Within r2SCAN, the (101) face of Mo₅Ge₃ (molybdenum germanide) (I4/mcm) is found to have a surface energy of 1.83 J m⁻².

Bi₃InTa₄O₁₆ (bismuth indium tantalum oxide) (P2) (against: CdTe) was studied in G₀W₀@r2SCAN, where its calculated electronic energy gap Eg in the G0W0 approximation equals 4.44 eV.

Within HSE06, ordered Ba₀.₉₃₇₅Ca₀.₀₆₂₅Hf₀.₂₅Ti₀.₇₅O₃ (R3m) is found to have a calculated fundamental gap including spin–orbit effects of 4.29 eV, a crystallographic density Dx of 6.50 g/cc and a ΔE vs. competing phases of 8 meV/atom.

a LiH₅C₃O₄(102̄) slab (P2₁/c) was studied in r2SCAN+rVV10, where its ionization potential (IP) equals 6.01 eV.

ordered Hf₀.₈₇₅Zr₀.₁₂₅O₂ (P1) was studied in r2SCAN+rVV10, where its total magnetic moment per atom equals 0.00 Bohr magnetons per atom.

Y2Te5O13 (P-1) was studied in r2SCAN, where its cell volume per atom equals 15.6 A^3/atom.

CaSm₂FeS₅ (calcium samarium iron sulfide) (I4/mcm) was studied in r2SCAN, where its crystallographic density Dx equals 4.76 g/cc, its ΔE vs. competing phases equals 140 meV/atom and its total DOS at the Fermi energy equals 0.08 per eV per atom.

Within r2SCAN, fct PtCo is found to have a shear elastic modulus of 98 GPa and a Young modulus of 258 GPa. In the lab, PtCo (phase not stated) shows a Young's modulus of 196.13 GPa (tempered after quenching, partly ordered).

The (110) face of ThTiO₄ (thorium titanium oxide) (I4₁/a) was studied in r2SCAN+rVV10, where its surface energy equals 1.49 J m⁻².

chalcopyrite copper gallium ditelluride (I4̄2d) was studied in r2SCAN, where its crystallographic density Dx equals 5.90 g/cc, its ΔE vs. competing phases equals -36 meV/atom and its cohesive energy equals 3.16 eV atom⁻¹. Experimentally, CuGaTe2 (I-42d) has a density of 5.99 g/cm³ (chalcopyrite) and a cohesive energy of 3.239 eV per atom (heat of atomization).

Within r2SCAN, Hf₂₄CrGe₁₅ (hafnium chromium germanide) (Imm2) is found to have a crystallographic density Dx of 11.98 g/cc, a ΔE vs. competing phases of 41 meV/atom, a cohesive energy of 6.05 eV atom⁻¹ and a total DOS at the Fermi energy of 0.60 per eV per atom.

The (111) face of K₂Pb₂Te₃ (potassium lead telluride) (C2/c) was studied in r2SCAN+rVV10, where its surface energy equals 0.29 J m⁻².

Within r2SCAN+rVV10, the (001) face of Sc₅Ga₂Sb (scandium gallium antimonide) (Cmcm) is found to have a surface energy of 1.41 J m⁻².

WSi (tungsten silicide) (P2₁3) was studied in r2SCAN, where its formation enthalpy equals -0.16 eV atom⁻¹.

AuHf₂₃N₁₂ (gold hafnium nitride) (Pmm2) was studied in r2SCAN, where its total magnetic moment per atom equals 0.00 Bohr magnetons per atom.

The (112̄0) face of Pt-Be compound Pt₃Be₂ (P3̄m1) was studied in r2SCAN, where its surface energy equals 2.10 J m⁻².

Li₂TeCl₆ (P3̄1m) was studied in HSE06, where its calculated minimum direct band gap equals 3.30 eV.

Within r2SCAN, InCuOS (C2/m) is found to have a formation enthalpy of -0.96 eV atom⁻¹.

Within HSE06, Ba2Cu2S3 (C2/m) is found to have a calculated electronic band gap of 1.57 eV.

Within r2SCAN, Hf5NbC5 (C2/m) is found to have a formation enthalpy of -0.92 eV atom⁻¹.

CoNi (R-3m) was studied in r2SCAN (remark: 57% if the elements aren't told apart), where its fraction of the Wulff shape covered by the predominant {hkl} family equals 41 %.

CaCdSe₂ (calcium cadmium selenide) (P4̄m2) was studied in r2SCAN+rVV10, where its total magnetic moment per atom equals 0.00 Bohr magnetons per atom.

Within r2SCAN, thulium oxide selenide (P3̄m1) is found to have a formation enthalpy of -3.50 eV atom⁻¹.

Within r2SCAN, FeHf₁₅N₈ (iron hafnium nitride) (Imm2) is found to have a cell volume per atom of 15.1 A^3/atom.